First-principles data

Crystal, System, Functional, Remark, Result
"sphalerite-type ZnS(110), clean surface", "etch step CH3F(g) → CH3 (on 1 S) + F (on 1 Zn) (CH3F breaking its C-F bond), lateral cell area of 1.22 nm²", transition-state theory on r2SCAN+rVV10, not checked against measurements, "log10 of the rate of passing over the activation barrier in s⁻¹ per available site, gas reactant at 1 Torr, 25 °C -9.3; log10 of the rate of passing over the activation barrier in s⁻¹ per available site, gas reactant at 1 Torr, 250 °C -4.6; log10 of the rate of passing over the activation barrier in s⁻¹ per available site, gas reactant at 1 Torr, 600 °C -1.8; log10 k (k in s⁻¹) at 25 °C, starting from the adsorbed state -7.0; log10 k (k in s⁻¹) at 250 °C, starting from the adsorbed state 0.8; log10 k (k in s⁻¹) at 600 °C, starting from the adsorbed state 5.1"
single Si atom interacting with a perfect free-standing monolayer of 1H-WS2, at the landing position, r2SCAN+rVV10, -, distance along the surface normal from the sheet mid-plane 3.76 Å; partial charge on Si (Bader) 0.43 e; m_Si within the PAW augmentation sphere 0.44 μB; shortest distance between the guest Si and the S atoms of the sheet 2.20 Å; displacement of the most displaced sheet atom 0.03 Å; total spin moment M_s 2 μB
rhombohedral BaTiO3, "Zr incorporated on the Ba sublattice (Zr_Ba), using elemental reference phases for the atomic chemical potentials", HSE06, a hybrid suits this metal reservoir poorly; not checked against measurements, "ΔH_f (E_F = E_VBM + E_g/2) -1.21 eV; lowest-formation-energy charge state at midgap 2 e; formation energy (charge +2, Fermi level at VBM) -5.37 eV"
TaF5(a) → TaF4(a) + F(a) on Si-terminated TaSi2(10-12) predosed to a coverage of 7.9 Cl atoms/nm², simulation cell of 1.53 nm² in the surface plane, rev-vdW-DF2, "the surface itself rearranges; counts from the reactant's rearranged layer; the top may be too high, as its layer is in a higher form than the reactant's; may include a further rebuilding of the surface", Ta-F bond length in the transition state (breaking bond) 2.59 Å; TS imaginary mode frequency with a frozen slab (absolute value) 51 cm-1; total net Bader charge of the adsorbed species in the TS geometry -0.60 e; change in forward activation energy on including zero-point energy 0.00 eV
reaction Ni(iPr-dad)2(g) + 10 CH3CH2OH(g) → Ni(s) + 10 CH2CHOH(g) + 4 HCN(g) + 12 CH4(g), "iPr-dad: 1,4-diisopropyl-1,4-diazabutadiene", ωB97M(2) with measured sublimation enthalpies, the same calculation in ωB97M-V missed its lab check, ΔH_r at 298 K 8.08 eV
a-GaZnO (Ga:Zn = 1:1), "O atom (neighbours Ga at 1.83 Å (which has 4 O), Ga at 1.92 Å (5 O), Zn at 1.93 Å (5 O)), sample 1, generated by quenching, no defect introduced, smeared by 1 eV, energy axis anchored to the peak position measured for ZnO", r2SCAN with a full core hole, such values missed their lab check; a learned potential made the glass, O K-edge XANES onset energy at σ = 0.25 Mb 532.42 eV; centroid energy of the O K-edge absorption spectrum between 528 and 548 eV 538.95 eV; oxygen K-edge absorption peak energy (1st of 3 peaks) 534.7 eV; absorption peak position E_peak at the O K edge (peak 2 of 3) 539.6 eV; photon energy at the 3rd of 3 O K-edge absorption maxima 544.2 eV
a-In–Ga–Zn–O with cation ratio In:Ga:Zn = 2:1:1, "O atom (bonded to 2 In and 1 Ga; 3.21 Å from the defect) at interstitial H (charge -1; as H on metal; nearest metals In at 1.8 Å, In at 2.7 Å, Zn at 2.8 Å, Zn at 2.9 Å and Zn at 3.5 Å)", HSE06 on r2SCAN geometries, such values missed their lab check; a learned potential made the glass; usually not the lowest form at this charge, ¹⁷O quadrupole coupling constant (C_Q) 5.70 MHz
clean Ge(100)-p(2×2) with buckled dimers, "intact adsorbed NMe3, surface coverage 0.78 nm⁻²", r2SCAN on r2SCAN+rVV10 geometries, -, ΔE_vac (adsorbate-covered minus adsorbate-free surface) -0.93 eV